First-principles data

Q: What does r2SCAN meta-GGA give for Sc (P63/mmc)?
A: The colour CIELAB (L*) is 75, the colour CIELAB (a*) is 3, the colour CIELAB (b*) is -1 and the colour CIELAB (C*) is 3.

Task: estimate the r2SCAN meta-GGA result for CaP₁₄Zn (Pnma, No. 62).
Answer: distance to the next valence band 0.01 eV

Task: estimate the r2SCAN+rVV10 shifted to the HSE06 gap result for C8H7KO2Se (P21/c).
Answer: refractive index at 589 nm (along b) 1.83, refractive index at 589 nm (at 25° from c) 1.84 and refractive index at 589 nm (at 36° from a) 1.95

Task: estimate the r2SCAN meta-GGA result for Al₅La₂Pt₃ (Cmc2₁, No. 36).
Answer: mean Bader basin volume (La) 20.6 Å³, mean Bader basin volume (Pt) 33.6 Å³ and mean Bader basin volume (Al) 10.4 Å³

Q: What does r2SCAN+U give for O₇RaRb₂U₂ (I4/mmm, No. 139)?
A: The sizes of spin moments (with spin-orbit coupling, U) is 0.79 μB.

Q: What does r2SCAN meta-GGA give for CaLaRu₂Si₄ (Pm, No. 6)?
A: The states at the Fermi level per eV per atom of its element (Ca 3d) is 0.24, the states at the Fermi level per eV per atom of its element (La 5d) is 0.45, the states at the Fermi level per eV per atom of its element (La 4f) is 0.063, the states at the Fermi level per eV per atom of its element (Ru 4d) is 0.44 and the states at the Fermi level per eV per atom of its element (Si 3p) is 0.18.

Q: What does r2SCAN meta-GGA give for Co₂FePd₆ (C2/m, No. 12)?
A: The resistivity times mean free path along worst axis is 13.4 ×10⁻¹⁶ Ω m² and the spin polarisation of current is 68 %.

Q: What does r2SCAN meta-GGA give for NiTi (P31m, No. 157)?
A: The resistivity times mean free path along worst axis is 27.2 ×10⁻¹⁶ Ω m² and the spin polarisation of current is -11 %.

Task: estimate the r2SCAN meta-GGA result for Co₅P₃Sr (Cmcm, No. 63).
Answer: electrons per atom (filled shells, Co 3d) 8.0, band centre from the Fermi level (filled shells, Co 3d) -2.21 eV, electrons per atom (filled shells, P 3p) 3.9 and band centre from the Fermi level (filled shells, P 3p) -5.05 eV

Q: What does r2SCAN+rVV10 give for BiKNaRb (P6₃mc, No. 186)?
A: The nearest neighbours (Na–Bi) is 3.31 Å and the nearest neighbours (Rb–K) is 3.75 Å.

Task: estimate the r2SCAN+rVV10 result for C₁₄H₁₂O₄ (P-1, No. 2).
Answer: shear modulus 7.0 GPa, Young's modulus 18.8 GPa, Poisson ratio 0.34, density 1.50 g/cm³, hydrostatic bulk modulus 15.0 GPa and universal anisotropy index 8.7

Q: What does r2SCAN meta-GGA give for La₃Pd₂Y₂ (C2/m, No. 12)?
A: The magnetisation is 0.026 T and the spin polarisation at Fermi level is 0.0 %.

Task: estimate the r2SCAN+U result for CoRh2IrO8 (P2/m).
Answer: interband ε2 (3 eV) 6.4 and interband ε2 (5 eV) 6.5

Q: What does r2SCAN meta-GGA give for AsC₃V₄ (P6₃/mmc, No. 194)?
A: The nearest neighbours (V–C) is 2.02 Å and the nearest neighbours (V–As) is 2.54 Å.

Q: What does r2SCAN meta-GGA give for MnS₂Sr (P2₁/c, No. 14)?
A: The electrons per atom (filled shells, Mn 3d) is 5.4, the band centre from the valence band top (filled shells, Mn 3d) is -2.13 eV, the electrons per atom (filled shells, S 3p) is 5.3 and the band centre from the valence band top (filled shells, S 3p) is -2.32 eV.

Task: estimate the r2SCAN meta-GGA result for Ba2Ag3Au (Fmmm).
Answer: mean Bader basin volume (Ba) 28.3 Å³, mean Bader basin volume (Ag) 28.9 Å³ and mean Bader basin volume (Au) 32.8 Å³

Q: What does r2SCAN+U give for Ti7O13 (P-1)?
A: The electrons per atom (filled shells, Ti 3d) is 1.9, the band centre from the valence band top (filled shells, Ti 3d) is -5.30 eV, the electrons per atom (filled shells, O 2p) is 4.9 and the band centre from the valence band top (filled shells, O 2p) is -5.03 eV.

Q: What does HSE06 hybrid DFT give for F₄GeV (Pmn2₁, No. 31)?
A: The theoretical least direct gap is 3.21 eV.

Q: What does r2SCAN meta-GGA give for Hf3Nb3Al2 (Pmmm)?
A: The interband ε2 (0.5 eV) is 68, the interband ε2 (0.75 eV) is 50, the interband ε2 (1 eV) is 36, the interband ε2 (1.25 eV) is 33, the interband ε2 (1.5 eV) is 31 and the interband ε2 (2 eV) is 25.

Q: What does r2SCAN meta-GGA give for Co₂Ge₂U (I4/mmm, No. 139)?
A: The unscreened plasma energy of free electrons is 3.99 eV, the least unscreened plasma energy over polarisations is 3.71 eV, the lowest plasmon is 16.76 eV, the sunlight absorbed by an opaque piece is 50 %, the daylight through a 10 nm film is 30 % and the width of hyperbolic range is 0.00 eV.

Task: estimate the r2SCAN meta-GGA result for SiTiW (Pnma, No. 62).
Answer: mean Bader basin volume (Ti) 10.4 Å³, mean Bader basin volume (W) 18.1 Å³ and mean Bader basin volume (Si) 17.0 Å³

Q: What does r2SCAN meta-GGA give for AuY₅ (C2/m, No. 12) (remark: metallic, and in good metals electrons carry most of the heat)?
A: The bulk over shear modulus is 1.62, the longitudinal sound speed is 3.77 km/s, the transverse sound speed is 2.19 km/s, the mean sound speed is 2.43 km/s, the Debye temperature is 233 K and the minimum lattice thermal conductivity is 0.47 W/(m K).

Q: What does r2SCAN+rVV10 give for C₃H₁₀ClNO₃ (P2₁2₁2₁, No. 19)?
A: The hole mass (along c) is 4.7 m_e and the hole mass (along a) is 11 m_e.

Q: What does r2SCAN meta-GGA give for Pd₃RhSc₄ (P4/mmm, No. 123)?
A: The field gradient Vzz (Rh) is -0.11 ×10²¹ V/m² and the field gradient's asymmetry (Rh) is 0.00.

Task: estimate the r2SCAN+rVV10 result for K2EuCuCl6 (I4/mmm).
Answer: magnetic moment 0.60 μB per atom

Task: estimate the r2SCAN meta-GGA result for CaIrNb (P4/nmm, No. 129).
Answer: mean Bader charge (Ca) 1.36 e, mean Bader charge (Nb) 1.09 e and mean Bader charge (Ir) -2.45 e

Task: estimate the r2SCAN+rVV10 result for C₇H₁₀FN₃O₃S (P-1, No. 2).
Answer: distance to the next valence band 0.46 eV

Q: What does r2SCAN+U shifted to the HSE06 gap give for CaMn4O6 (P21)?
A: The refractive index at 589 nm (at 43° from a) is 2.09, the refractive index at 589 nm (along b) is 2.47 and the refractive index at 589 nm (at 31° from c) is 3.09.

Task: estimate the r2SCAN shifted to the HSE06 gap result for N₂OZr₂ (P1, No. 1).
Answer: refractive index at long wavelengths 2.56, electronic permittivity 6.56, refractive index at 589 nm 2.69, birefringence at long wavelengths 0.019, birefringence at 589 nm 0.021 and Abbe number 16

Q: What does r2SCAN+rVV10 give for BrSb₂Se (R-3m, No. 166)?
A: The field gradient Vzz (Se) is -5.77 ×10²¹ V/m², the field gradient's asymmetry (Se) is 0.00, the field gradient Vzz (Br) is 10.0 ×10²¹ V/m², the field gradient's asymmetry (Br) is 0.00, the quadrupole coupling size (Br) is 75.0 MHz and the highest NQR line (Br) is 37.5 MHz.

Task: estimate the r2SCAN meta-GGA result for BLa₂Ni₆ (R-3m, No. 166).
Answer: plasma frequency 2.89 eV, rms Fermi velocity 3.90 ×10⁵ m/s, resistivity times mean free path 25.5 ×10⁻¹⁶ Ω m², lowest plasma frequency 2.76 eV, highest plasma frequency 2.96 eV and resistivity times mean free path along best axis 23.9 ×10⁻¹⁶ Ω m²

Q: What does r2SCAN+rVV10 give for CsLi2Ca2Br7 (I4/mmm)?
A: The electrons per atom (filled shells, Cs 5p) is 6.0, the band centre from the valence band top (filled shells, Cs 5p) is -6.65 eV, the electrons per atom (filled shells, Br 4p) is 5.7 and the band centre from the valence band top (filled shells, Br 4p) is -1.22 eV.